{"formula": "amorphous SiO2 with 4.1 OH per nm²", "case": "(1-ethyl-1,4-cyclohexadiene)(ethylbenzene)ruthenium adsorbed on a full inhibitor layer of (dimethylamino)trimethylsilane (bound by SiMe3(NMe2) + H* → SiC3H9* + C2H7N; 2.8 per nm²), 1.45 nm² cell", "xc": "rev-vdW-DF2//r2SCAN+rVV10", "remark": "not checked against measurements; crowded by its periodic images; one patch of a glass that a learned potential made; the slab has a lower form", "adsorption energy for molecular (undissociated) adsorption, negative if favourable [eV]": -0.60}
{"formula": "diamond cubic Si", "sg": "No. 227", "case": "Ta interstitial defect, net spin 3 μB at charge +2 and 2 μB at charge +1", "xc": "HSE06", "remark": "the spin is unsure", "mass-weighted displacement ΔQ between charge states +2 and +1 [amu^½ Å]": 0.93, "largest atom displacement on changing charge state, +2/+1 [angstrom]": 0.05}
{"formula": "excess La atom dissolved in methylated organosilicate (SiCOH), one –CH3 per Si", "case": "charge 0, mean over cells' lowest sites", "xc": "r2SCAN", "remark": "this method missed its lab check; the glass is a bond-switching model", "nearest-neighbor distance of La [angstrom]": 2.18}
{"formula": "SiCl₂N(C(CH₃)(NCH(CH₃)₂))(CH(CH₃)₂) on a CoSi(100) surface with Co and Si atoms in its terminating layer", "xc": "optB88-vdW//rev-vdW-DF2", "remark": "the same calculation in rev-vdW-DF2 missed its lab check", "formation energy against CH₄(g), NH₃(g), SiH₄(g), HCl(g) and H₂(g) [eV]": 1.94}
{"formula": "the aqueous cleavage of the Si-O bond of Si(OH)2F-OSiH3 (a cluster model of SiO2) by acid hydrolysis with H3O⁺", "case": "3 further explicit waters, etchant at 1 mol/L, associative path", "xc": "ωB97M-V/C-PCM//B3LYP-D4", "remark": "this method missed its lab check; probably too high, as the hydronium must stay beside the bond", "free energy of the pre-reaction complex with respect to the isolated reactants at 25 °C [kJ mol⁻¹]": 42.3, "Gibbs free energy of the first intermediate (adduct) relative to the separated reactants at 25 °C [kJ mol⁻¹]": 70.3, "ΔG‡ of TS2 (2 H transfers) measured from the separated reactants at 25 °C [kJ mol⁻¹]": 99.5, "G(INT2, adduct) − G(separated reactants) at 25 °C [kJ mol⁻¹]": 84.7, "ΔG‡ for Si-O bond cleavage via TS3 measured from the separated reactants at 25 °C [kJ mol⁻¹]": 85.5, "G(product complex) − G(separated reactants) at 25 °C [kJ mol⁻¹]": 64.0}
{"formula": "a-TiO₂ with a surface OH coverage of 4.1 per nm²", "case": "reaction [C5H7O2]* + MoO2Cl2 → Cl* + [C5H7O2]MoO2Cl* at a full inhibitor layer of acetylacetone (enol) (bound by Hacac + OH* → C5H7O2* + H2O; 2.0 per nm²), less one molecule per cell,, 1.46 nm² cell", "xc": "r2SCAN+rVV10", "remark": "one patch of a glass that a learned potential made", "atoms-in-molecules (AIM) charge of the reacting Ti atom at the transition state [e]": 2.29, "atoms-in-molecules (AIM) charge of the reacting O atom at the transition state [e]": -1.22, "atoms-in-molecules (AIM) charge of the reacting Mo atom at the transition state [e]": 2.64, "atoms-in-molecules (AIM) charge of the reacting Cl atom at the transition state [e]": -0.65}
{"formula": "gas-phase reaction GaCl2(OiPr) → GaCl(OiPr) + Cl", "xc": "a collision-limit estimate on PBE0-D3(BJ)", "remark": "not checked against measurements", "log10(k∞,max/s⁻¹) at 200 °C": -27.7, "log10(k∞,max/s⁻¹) at 300 °C": -20.0, "log10(k∞,max/s⁻¹) at 400 °C": -14.5}
{"formula": "reaction Ni(CH2CHCH2)Cp(g) + Si2H6(g) → NiSi2(s) + 4 C2H2(g) + 4 H2(g)", "xc": "ωB97M(2) with measured sublimation enthalpies and rev-vdW-DF2's formation energy of the solid", "remark": "the same calculation in ωB97M-V missed its lab check", "reaction enthalpy at 298 K [eV]": 6.95}
{"formula": "the gas-phase dissociative ionization e⁻ + GeMe3(tBu) → GeMe2(tBu) + CH3⁺ + 2 e⁻", "xc": "ωB97M-V//ωB97X-D3(BJ)", "remark": "not checked against measurements", "0 K thermochemical limit for the reaction [eV]": 13.18}
{"formula": "bixbyite In₂O₃", "case": "substitutional Cu impurity at the In site, charge 0, spin 1, on the In site with 6 O at a mean 2.18 Å, about S6 symmetry, nucleus: In with 6 O at 2.13 to 2.24 Å, 3.81 Å from the atom with the most spin, mean of 6 alike", "xc": "r2SCAN on HSE06 geometries", "remark": "the isotropic part lacks core polarization", "isotropic hyperfine coupling constant a_iso for ¹¹⁵In [MHz]": -13.4, "anisotropic ¹¹⁵In hyperfine interaction constant b (A∥ = a + 2b) [MHz]": 1.30}
{"formula": "GaAs", "sg": "No. 216", "case": "lattice As atom given an initial recoil energy, bonded to 4 Ga, 144-atom cell at 0 K, kicked about 3° off [100], 52° from pointing at a bonded neighbour, on a line that passes 1.9 Å from the Ga atom 4.3 Å ahead, one trajectory after a recoil of 13.1 eV", "xc": "r2SCAN molecular dynamics", "recoil atom kinetic energy after 6.91 fs [eV]": 12.23, "recoil atom kinetic energy after 8.92 fs [eV]": 11.71, "recoil atom kinetic energy after 13.07 fs [eV]": 10.43, "recoil atom kinetic energy after 19.82 fs [eV]": 8.36, "recoil atom kinetic energy after 27.38 fs [eV]": 6.70, "recoil atom kinetic energy after 41.83 fs [eV]": 4.95}
{"formula": "*HCOOH → *CHOH + *O over Cu(111)", "xc": "r2SCAN+rVV10//rev-vdW-DF2", "remark": "the same calculation in rev-vdW-DF2 missed its lab check", "barrier height from the adsorbed reactant to the transition state [eV]": 1.74, "transition-state energy referenced to the vapour-phase reactant [eV]": 1.12}
{"formula": "MoBr₃_ads → MoBr₂_ads + Br_ads on silicon-terminated Mo₃Si(110)", "xc": "rev-vdW-DF2", "remark": "this method missed its lab check", "barrier height from the adsorbed reactant to the transition state [eV]": 0.18}
{"formula": "diffusion of the Si vacancy along the (131) twin boundary in C54 TiSi2", "case": "with a the shortest axis and c the longest", "xc": "PBEsol", "remark": "not checked against measurements", "defect segregation energy with respect to bulk TiSi₂ (negative = bound) [eV]": -1.26}
{"formula": "CF₂ adsorbed at the bare (010) face of α-MoO₃", "case": "coverage 0.77 per nm², intact", "xc": "r2SCAN+rVV10", "remark": "not checked against measurements; electrons probably enter the slab's conduction band, so it's sensitive to the cell and method", "energy of adsorption, negative when adsorption is favorable [eV]": -2.34}
{"formula": "cell of 16 MgO formula units in the NaCl structure with 8 Be substituting for Mg", "case": "lowest arrangement found, stress-free, space group P1, pseudocubic axes a ≤ b ≤ c, single domain at 0 K and fixed strain", "xc": "LDA", "remark": "the same calculation in r2SCAN+rVV10 missed its lab check; the rock-salt cell is probably only metastable; the rock-salt cell is far from its ideal form; r2SCAN+rVV10 misses the rise in permittivity seen in real (Be,Mg)O films", "minimum principal static relative permittivity": 8.45, "second-largest principal static dielectric constant": 9.18, "static dielectric constant ε_s (largest principal component)": 10.1}
{"formula": "freestanding ZrO₂ membrane with (110) faces and 6 cation layers, derived from the tetragonal P42/nmc polymorph", "case": "indexed on a 3.6 × 3.6 × 5.2 Å cell, with 3 H2O taken up on each face per 26 Å² cell", "xc": "r2SCAN+rVV10", "remark": "the same calculation in HSE06 missed its lab check; some molecules are loosely bound and turn easily; sensitive to the arrangement of H; the k-mesh can miss a band edge", "mean bulk-based ionization potential (IP) of the top and bottom surfaces [eV]": 6.18}
{"formula": "gas-phase ion-pair formation e⁻ + Si(tBu)F3 → SiF3⁻ + tBu⁺ + e⁻", "xc": "r2SCAN-D4//ωB97X-D3(BJ)", "remark": "not checked against measurements", "0 K thermochemical limit for the reaction [eV]": 8.15}
{"formula": "an isolated pair of neutral Sc and Nb atoms", "case": "lowest electronic state found, spin-unrestricted", "xc": "scalar-relativistic r2SCAN", "mean-square total spin ⟨S²⟩ at a distance of 0.6 Å": 0.00, "mean-square total spin ⟨S²⟩ at a distance of 0.7 Å": 0.00, "mean-square total spin ⟨S²⟩ at a distance of 0.8 Å": 0.00, "mean-square total spin ⟨S²⟩ at a distance of 0.9 Å": 0.00, "mean-square total spin ⟨S²⟩ at a distance of 1 Å": 2.01, "mean-square total spin ⟨S²⟩ at a distance of 1.1 Å": 2.00}
{"formula": "CuAl(2 0 1)", "sg": "No. 12", "case": "outer planes as cut: Al/Al/AlCu/Cu3 at depths of 0.0/0.7/0.8/1.5 Å, axes: 12.1 × 4.1 × 6.9 Å", "xc": "rev-vdW-DF2", "remark": "not checked against measurements", "surface energy (at mid-range chemical potentials) [J m-2]": 1.53, "surface energy (Al-poor limit) [J m-2]": 1.54, "surface energy (Al-rich limit) [J m-2]": 1.51}
{"formula": "ferroelectric o-phase (Pca21) Hf₀.₅Zr₀.₅O₂ (001) layer between two grounded Ta-terminated TaN (111) contacts", "case": "8 cation planes thick, ordered alloy, rock-salt TaN strained to fit the film, abrupt single-domain model, polarization counted from cubic fluorite, polarized from bottom to top, with one O moved from the film's outermost layer into the electrode at the bottom interface, one per 79 Å², neutral cell, planes counted from the interface that the polarization points away from", "xc": "r2SCAN+rVV10", "remark": "not checked against measurements; an electrode reconstructed; the defect is spread over several sites", "defect-induced band shift in cation layer 7 with respect to the Fermi level [eV]": 0.00, "defect-induced band shift in cation layer 8 with respect to the Fermi level [eV]": 0.01}
{"formula": "4H-SiC", "case": "complex formed by the C vacancy and the C vacancy, 4H polytype, charge -1, spin 1/2, on the quasi-cubic site of C and the quasi-cubic site of C, about C1 symmetry, nucleus: C with 4 Si at 1.88 to 1.90 Å, 1.88 Å from the atom with the most spin", "xc": "DD-PBE0 on HSE06 geometries", "isotropic ¹³C hyperfine coupling constant [MHz]": 16.7, "b(¹³C) (where A∥ = a + 2b) [MHz]": 3.46, "Voronoi spin population of the atom [electrons]": 0.039}
{"formula": "interstitial C at the metastable form of the coincidence interface of Al-terminated θ-CuAl2(001) with N-terminated WC-type TaN(0001)", "case": "one solute atom per 1.08 nm², matched at 3:15 surface cells, rotated by 15°, TaN strained by 0.1% and -3.7%", "xc": "RPBE", "remark": "not checked against measurements; an idealized interface, with no sites tried inside the TaN; the clean interface may be only metastable; a lower structure may exist", "most negative segregation energy from an interstitial site in bulk CuAl₂ (negative if segregation is favoured) [eV]": -0.38}
{"formula": "the reaction CF3C(O)2CHC(CF3)O* → hfac* + O* on Ir(211)", "case": "hfac: hexafluoroacetylacetonate", "xc": "harmonic transition-state theory on r2SCAN+rVV10//rev-vdW-DF2", "remark": "the same calculation in rev-vdW-DF2 missed its lab check on barriers", "log10 of the forward rate constant in s⁻¹ at 200 °C": 3.2, "log10 of the forward rate constant in s⁻¹ at 300 °C": 5.0, "log10 of the forward rate constant in s⁻¹ at 400 °C": 6.2, "log10 of the backward rate constant in site⁻¹ s⁻¹ at 300 °C and unit coverages": -5.1}
{"formula": "substitutional nickel impurity on a host site 2.3 Å below the stepped (10-15) face of ruthenium", "xc": "rev-vdW-DF2", "remark": "this method missed its lab check on pure metals", "substitutional defect formation energy E_f (μ_Ni from ferromagnetic bulk Ni, μ_Ru from bulk Ru) [eV]": 0.29, "impurity segregation energy, E(this site) − E(same site type 3.9 Å deep) [eV]": -0.07}
{"formula": "Pt", "sg": "No. 225", "case": "Pb substituting for Pt at an intrinsic stacking fault (ISF) on (111)", "xc": "r2SCAN", "Bader charge of Pb at the site nearest the fault plane [e]": 0.94, "nearest-neighbour distance of Pb at the site closest to the fault plane [angstrom]": 2.829, "Bader charge of Pb far from the fault [e]": 0.97, "Pb nearest-neighbour distance far from the fault plane [angstrom]": 2.819, "defect relaxation volume away from the fault, in the bulk-like region [Å3]": 6.8}
{"formula": "amorphous InGaZnO4", "case": "Ga atom (bonded to 4 O; 2.51 Å from the defect) at interstitial H (charge -1; as a hydroxyl; nearest metals Zn at 2.4 Å, Zn at 2.5 Å, Ga at 2.5 Å, Ga at 2.5 Å and In at 2.8 Å)", "xc": "LAK on r2SCAN geometries", "remark": "such values missed their lab check; a learned potential made the glass; metals trap two of the electrons, and in HSE06 such forms are almost never as stable as charge +1", "⁷¹Ga NMR quadrupolar coupling parameter C_Q [MHz]": 12.1}
{"formula": "In-Ga-O in the amorphous phase (In:Ga at. ratio 3:1)", "case": "O atom (bonded to 4 In; 3.74 Å from the defect) at an O vacancy holding one H (charge +1; as H on metal; the missing O was bonded to 1 In and 2 Ga; nearest metals Ga at 1.7 Å, In at 2.2 Å, Ga at 2.4 Å, Ga at 2.7 Å and Ga at 3.5 Å)", "xc": "HSE06 on r2SCAN geometries", "remark": "such values missed their lab check; a learned potential made the glass", "C_Q(¹⁷O) [MHz]": 3.85}
{"formula": "amorphous Al2O3 with 7.2 OH per nm²", "case": "surface O atom (bonded to H and Al, and to Si of the adsorbate; 0.1 Å below the adsorbate-free surface's top heavy atom) beside intact adsorbed SiCl4, coverage 0.90 per nm²", "xc": "PBEsol ΔSCF on r2SCAN+rVV10 geometries", "remark": "its lab check passed, but had no case like this; one small patch, and a learned potential made the glass; the surface is metastable, as it has a lower form; a bond of the surface opens", "O 1s binding energy (referenced to the vacuum level of the adsorbate-free surface, calibrated to one measured line) [eV]": 538.70, "O 1s binding energy shift relative to the substrate peak [eV]": 2.66}
{"formula": "fcc Cu(111) / one sheet of h-BN / fcc Cu(111) junction", "case": "listed from the bottom up, strained by up to 0.3%, close-packed rows parallel, the two leads twinned, taking the sheet's zigzag rows", "xc": "PBEsol + Landauer transport", "remark": "the same calculation in r2SCAN missed its lab check on sharp joins of pure metals; an idealized interface", "Sharvin-corrected specific resistance [fΩ m²]": 9.24, "mean electron reflection probability [%]": 91.2, "area-normalized Landauer conductance [×10¹⁵ S/m²]": 0.09873}
{"formula": "In-Zn-O in the amorphous phase (In:Zn at. ratio 1:3)", "case": "O atom (bonded to 4 Zn at 1.94 to 2.32 Å), defect-free, quenched sample 4", "xc": "r2SCAN", "remark": "such values missed their lab check; a learned potential made the glass", "C_Q(¹⁷O) [MHz]": -2.14, "quadrupolar asymmetry": 0.50}
{"formula": "gaseous RhCp(NH3)⁻", "case": "doublet, rearranged, anion of: ammine(cyclopentadienyl)rhodium", "xc": "PBE0-D3(BJ)//ωB97X-D3(BJ)", "remark": "the ion is at best metastable", "electronic spin-state splitting E_quartet − E_doublet [eV]": 0.24}